single Mo adatom on the Co(0001) surface whose outermost layer is one-quarter Sn by RPBE (remark: the adatom is metastable, as it's lower once it enters or rearranges the surface; the added element's arrangement is assumed) -> distance to the nearest Co atom (at its lowest site) 2.32 Å, height above the clean surface's outermost atom (at its lowest site) 0.86 Å, Bader charge (at its lowest site) 0.26 e, magnitude of its Hirshfeld spin moment (at its lowest site) 0.26 μB